First-principles data

- Sc<sub>2</sub>Pd<sub>5</sub>Al (space group Pbam, no. 55), Pt atom occupying a Pd lattice site (Pt<sub>Pd</sub>) (next to 2 Al, 7 Pd and 4 Sc), 1/20 substitution: r²SCAN unit cell dimension a 5.592 Å, b 10.95 Å, c-axis lattice parameter 4.121 Å, average distance from the dopant site to its 13 nearest neighbors 2.860 Å, change in average atomic volume 0.022 %